{"compound": "GeSi3O8", "space_group": "Pmmm", "system": "-0.5% uniaxial strain along [001]", "method": "DFT-PBE", "electron band mass [m_0]": 0.41}
{"compound": "triclinic MoWTeSe3", "space_group": "P1", "system": "+1% uniaxial strain along [001]", "method": "optB88-vdW", "electron band mass [m_0]": 0.64}
{"compound": "Al4As3Sb", "space_group": "Cm", "system": "+1% biaxial strain in the (010) plane", "method": "DFT-PBEsol", "electron band mass [m_0]": 0.10}
{"compound": "trigonal calcium tin bromide Ca3SnBr8", "space_group": "P3m1", "method": "DFT (LDA)", "electron band mass [m_0]": 0.48}
{"compound": "CaCl2-type CaBr2", "space_group": "Pnnm", "method": "DFT-PBEsol", "electron band mass [m_0]": 0.78}
{"compound": "hexagonal scandium gallium nitride Sc5GaN6", "space_group": "P-6m2", "method": "DFT (LDA)", "electron band mass [m_0]": 0.48}
{"compound": "orthorhombic SeF4", "space_group": "P212121", "method": "PBE+D3(BJ)", "remark": "doubtful", "electron band mass [m_0]": 2.89}
{"compound": "K2AgVS4", "space_group": "Fddd", "method": "r²SCAN+rVV10", "electron band mass [m_0]": 4.64}
{"compound": "trigonal SnZrS3Se", "space_group": "P3m1", "system": "-0.75% biaxial strain in the (0001) plane", "method": "rev-vdW-DF2", "electron band mass [m_0]": 0.52}
{"compound": "orthorhombic AsTaO4", "space_group": "Cmmm", "system": "at 3 GPa", "method": "DFT-PBEsol", "electron band mass [m_0]": 0.29}
{"compound": "bromargyrite (AgBr)", "method": "DFT-PBE", "electron band mass [m_0]": 0.20, "experimental value": "electron mass 0.288 m_e (rocksalt, polaron mass, cyclotron resonance)"}
{"compound": "orthorhombic lead zirconium titanium oxide Pb2ZrTiO6", "space_group": "Pmm2", "method": "mBJ", "remark": "doubtful", "electron band mass [m_0]": 1.44}